Simulation summary

Within GGA-PBE, W$_2$CoPtP$_2$ (#31) is found to have a density of electronic states g(E) within roughly 0.4 eV on either side of the Fermi level of 0.612 states/eV per atom.
Within GGA-PBEsol, Si substituting for Al (site 2 of 2) in NbNiAl2 (I-4m2) (1 in 18) is found to have a density of electronic states g(E) within roughly 0.4 eV on either side of the Fermi level of 0.812 states/eV per atom.
Within r²SCAN, Ge substituting for Ga in Zr2Ga (I4/mcm) (25% Ge) is found to have a density of electronic states g(E) within roughly 0.4 eV on either side of the Fermi level of 0.813 states/eV per atom.
TiNbRu$_2$ (#123) was studied in GGA-PBEsol (remark: doubtful), where its density of electronic states g(E) within roughly 0.4 eV on either side of the Fermi level equals 0.817 states/eV per atom.
Within GGA-PBE, a neutral vacancy on the Sn sublattice in SnPt$_2$Se$_6$ (#164) (36-atom host supercell) is found to have a density of electronic states g(E) within roughly 0.4 eV on either side of the Fermi level of 0.349 states/eV per atom.
A neutral vacancy on the Ge sublattice (next to 4 Si) in ordered Sn$_{0.5}$Ge$_{0.25}$Si$_{0.25}$ (#156) (32-atom host supercell) was studied in r²SCAN, where its density of electronic states g(E) within roughly 0.4 eV on either side of the Fermi level equals 0.200 states/eV per atom.
Within GGA-PBE, a neutral vacancy on the Al sublattice (site 2 of 3) in zirconium trialuminide (#12) (32-atom host supercell) is found to have a density of electronic states g(E) within roughly 0.4 eV on either side of the Fermi level of 0.324 states/eV per atom.
A neutral vacancy on the Sn sublattice in ordered Sn$_{0.25}$Si$_{0.75}$ (#5) (32-atom host supercell) was studied in GGA-PBE, where its density of electronic states g(E) within roughly 0.4 eV on either side of the Fermi level equals 0.222 states/eV per atom.
Within PW91, Ag substituting for Cu in Au2CuSn3 (P63/mcm) (16.7% Ag) is found to have a density of electronic states g(E) within roughly 0.4 eV on either side of the Fermi level of 0.399 states/eV per atom.
WTiGe$_2$ (#25) was studied in LAK, where its density of electronic states g(E) within roughly 0.4 eV on either side of the Fermi level equals 0.404 states/eV per atom.
Within LDA, Si-site Bi in MgSiTe3 (No. 160) (1-in-7 replacement) is found to have a density of electronic states g(E) within roughly 0.4 eV on either side of the Fermi level of 0.578 states/eV per atom.
A Bi dopant on a Sn site (site 3 of 5) in Sn$_5$Si$_9$ (#8) (on 1 of 15 sublattice sites) was studied in GGA-PBE, where its density of electronic states g(E) within roughly 0.4 eV on either side of the Fermi level equals 0.124 states/eV per atom.
Neutral antisite Ta on the Mo sublattice in TaMoN$_2$ (#164) (36-atom host supercell) was studied in LDA, where its density of electronic states g(E) within roughly 0.4 eV on either side of the Fermi level equals 0.350 states/eV per atom.
A Ti dopant on a Mn site (site 1 of 3) in Mn$_6$CuAlC$_2$ (#123) (on 1 of 24 sublattice sites) was studied in GGA-PBEsol, where its density of electronic states g(E) within roughly 0.4 eV on either side of the Fermi level equals 0.858 states/eV per atom, its spin polarization ratio near the Fermi energy equals -11.60 %, its total spin moment m$_s$ of the cell equals 36.42 μB and its maximum local spin moment equals 2.381 μB.
A neutral vacancy on the Sb sublattice in Mg$_6$GaSb (#25) (32-atom host supercell) was studied in GGA-PBE, where its density of electronic states g(E) within roughly 0.4 eV on either side of the Fermi level equals 0.417 states/eV per atom.
V$_3$CN$_2$ (#164) was studied in r²SCAN, where its density of electronic states g(E) within roughly 0.4 eV on either side of the Fermi level equals 0.712 states/eV per atom.